{"formula": "hexagonal Cu3Sn", "sg": "#194", "case": "(0001) facet, 4.2 Å thin film", "xc": "DFT-PBEsol", "workfunction [eV]": 4.48}
{"formula": "MgCd2PAs", "sg": "P3m1", "case": "neutral Cd vacancy (next to 3 As, 3 Cd and 1 P), 30-atom cell", "xc": "DFT-PBEsol", "mean outward NN displacement Δr around the defect [angstrom]": -0.164, "maximum change in position of a host atom [angstrom]": 0.263}
{"formula": "chalcopyrite CuInS2", "sg": "I-42d", "case": "(110) surface, 7.8 Å film", "xc": "DFT-PBE", "valence band maximum below the vacuum level [eV]": 4.93, "observed": "CuInS2 (I-42d): ionisation energy = 5.05 eV"}
{"formula": "orthorhombic Li4C2PN3", "sg": "#38", "case": "(110) facet, 8.0 Å thin film", "xc": "DFT-PBE", "theoretical energy band gap [eV]": 3.05}